{"formula": "Rb3LiHf11Te24", "sg": "P-1", "xc": "r2SCAN+rVV10", "average volume per atom [Å3/atom]": 34.0}